[r2SCAN+D3(BJ)] Bi2Sb2Se3Te3 (C2/m): ρ = 6.894 g/cm³, mean nearest-neighbour (NN) spacing = 2.896 Å, cell parameter a = 20.15 Å, unit-cell edge length b = 4.220 Å, lattice parameter c = 7.310 Å, ∠(a, c) of the conventional cell = 96.81 °
[GGA-PBEsol] rhombohedral In4Ga4SbAs3Bi4 (No. 160): ρ = 6.454 g/cm³, mean nearest-neighbour (NN) spacing = 2.661 Å, cell parameter a = 4.458 Å, lattice parameter c = 86.13 Å, average distance from Sb to its 4 nearest neighbors = 2.676 Å, average distance from As to its 4 nearest neighbors = 2.639 Å
[r²SCAN] body-centered cubic elemental tin (remark: doubtful): ρ = 7.334 g/cm³; vs experiment: Sn (β, I41/amd): density = 7298.4 kg/m³, or 7.2984 g/cm³ (288 K)
[GGA-PBE] rhombohedral GaAl3O6 (No. 146): ρ = 4.513 g/cm³, mean nearest-neighbour (NN) spacing = 1.887 Å, cell parameter a = 4.872 Å, lattice parameter c = 13.24 Å, average distance from Al to its 6 nearest neighbors = 1.936 Å
[r²SCAN] Sc2ZnS4 thiospinel: ρ = 3.254 g/cm³, mean nearest-neighbour (NN) spacing = 2.419 Å, cell parameter a = 10.50 Å, average distance from Zn to its 4 nearest neighbors = 2.354 Å; vs experiment: a = 10.483 Å (spinel)
[DFT-LDA] Ba4ICl7 (Pm): ρ = 4.535 g/cm³, mean nearest-neighbour (NN) spacing = 3.070 Å, cell parameter a = 7.874 Å, unit-cell edge length b = 4.629 Å, lattice parameter c = 9.287 Å, ∠(a, c) of the conventional cell = 90.27 °
[GGA-PBE] cubic Sn3HfC4 (No. 215): ρ = 7.378 g/cm³, mean nearest-neighbour (NN) spacing = 2.190 Å, cell parameter a = 5.081 Å, average distance from Hf to its 4 nearest neighbors = 2.181 Å, average distance from Sn to its 4 nearest neighbors = 2.206 Å
[PBE+D3(BJ)] orthorhombic Cd2Br3Cl (No. 42): ρ = 4.291 g/cm³, mean nearest-neighbour (NN) spacing = 2.564 Å, cell parameter a = 8.130 Å, unit-cell edge length b = 8.250 Å, lattice parameter c = 11.54 Å, average distance from Cl to its 2 nearest neighbors = 2.507 Å
[GGA-PBEsol] orthorhombic Ge7SnSi2 (No. 44): ρ = 4.855 g/cm³, mean nearest-neighbour (NN) spacing = 2.446 Å, cell parameter a = 4.039 Å, unit-cell edge length b = 20.23 Å, lattice parameter c = 5.719 Å, average distance from Si to its 4 nearest neighbors = 2.462 Å
[GGA-PBEsol] BaSrScTaO6 (F-43m): ρ = 6.706 g/cm³, mean nearest-neighbour (NN) spacing = 2.177 Å, cell parameter a = 8.151 Å, average distance from Ba to its 12 nearest neighbors = 2.882 Å, average distance from Sr to its 12 nearest neighbors = 2.882 Å
[DFT-LDA] tetragonal PbZrBa2O6 (No. 123): ρ = 7.499 g/cm³, mean nearest-neighbour (NN) spacing = 2.253 Å, average distance from Zr to its 6 nearest neighbors = 2.073 Å, average distance from Pb to its 6 nearest neighbors = 2.127 Å
[GGA-PBE] hexagonal Mn6YSi4Ge2 (No. 191): ρ = 6.272 g/cm³, mean nearest-neighbour (NN) spacing = 2.468 Å, cell parameter a = 5.087 Å, lattice parameter c = 7.989 Å, average distance from Si to its 8 nearest neighbors = 2.597 Å
[GGA-PBEsol] monoclinic AlScN2 (No. 12): ρ = 4.225 g/cm³, mean nearest-neighbour (NN) spacing = 2.093 Å, cell parameter a = 10.03 Å, unit-cell edge length b = 3.022 Å, lattice parameter c = 5.259 Å, ∠(a, c) of the conventional cell = 99.47 °
[GGA-PBE] LiCd5Ag6Sn4 (Fmm2): ρ = 8.193 g/cm³, mean nearest-neighbour (NN) spacing = 2.957 Å, cell parameter a = 9.575 Å, unit-cell edge length b = 12.21 Å, lattice parameter c = 11.73 Å, average distance from Li to its 12 nearest neighbors = 3.070 Å
[r²SCAN] cubic Zr3HfC4 (No. 221): ρ = 8.033 g/cm³, mean nearest-neighbour (NN) spacing = 2.347 Å, cell parameter a = 4.694 Å, average distance from Hf to its 6 nearest neighbors = 2.347 Å, average distance from Zr to its 6 nearest neighbors = 2.347 Å
[GGA-PBEsol] monoclinic SnGeSi2O8 (No. 5): ρ = 3.386 g/cm³, mean nearest-neighbour (NN) spacing = 1.666 Å, cell parameter a = 7.136 Å, unit-cell edge length b = 7.121 Å, lattice parameter c = 7.248 Å, ∠(a, c) of the conventional cell = 90.00 °
[GGA-PBEsol] monoclinic InAlSc4YN7 (No. 8): ρ = 5.261 g/cm³, mean nearest-neighbour (NN) spacing = 2.183 Å, cell parameter a = 13.90 Å, unit-cell edge length b = 3.203 Å, lattice parameter c = 7.757 Å, ∠(a, c) of the conventional cell = 111.6 °
[GGA-PBEsol] rhombohedral CaSrC2O6 (No. 148): ρ = 3.122 g/cm³, mean nearest-neighbour (NN) spacing = 1.522 Å, cell parameter a = 5.110 Å, lattice parameter c = 17.48 Å, average distance from Ca to its 6 nearest neighbors = 2.332 Å, average distance from Sr to its 6 nearest neighbors = 2.528 Å
[GGA-PBEsol] rhombohedral NbTaLiNaO6 (No. 146): ρ = 5.850 g/cm³, mean nearest-neighbour (NN) spacing = 1.974 Å, cell parameter a = 5.344 Å, lattice parameter c = 13.77 Å, average distance from Li to its 6 nearest neighbors = 2.213 Å, average distance from Na to its 6 nearest neighbors = 2.413 Å
[GGA-PBEsol] orthorhombic Cd4Mg4S4Te3Se (No. 44): ρ = 4.289 g/cm³, mean nearest-neighbour (NN) spacing = 2.554 Å, cell parameter a = 8.584 Å, unit-cell edge length b = 8.590 Å, lattice parameter c = 11.94 Å, average distance from Se to its 4 nearest neighbors = 2.625 Å
[r²SCAN] Mg2Zn4S3Te3 (Cm): ρ = 4.331 g/cm³, mean nearest-neighbour (NN) spacing = 2.448 Å, cell parameter a = 7.177 Å, unit-cell edge length b = 12.43 Å, lattice parameter c = 6.781 Å, ∠(a, c) of the conventional cell = 90.16 °
[GGA-PBE] cubic LiNa3F4 (No. 221): ρ = 2.615 g/cm³, mean nearest-neighbour (NN) spacing = 2.293 Å, cell parameter a = 4.586 Å, average distance from Li to its 6 nearest neighbors = 2.293 Å, average distance from Na to its 6 nearest neighbors = 2.293 Å
[GGA-PBE] inverse perovskite PbCa3O: ρ = 4.913 g/cm³, mean nearest-neighbour (NN) spacing = 2.641 Å, cell parameter a = 4.878 Å, average distance from Ca to its 2 nearest neighbors = 2.439 Å; vs experiment: a = 4.847 Å (antiperovskite)
[r²SCAN] trigonal SnSiO4 (No. 150): ρ = 3.004 g/cm³, mean nearest-neighbour (NN) spacing = 1.743 Å, lattice parameter c = 9.584 Å, average distance from Sn to its 4 nearest neighbors = 1.933 Å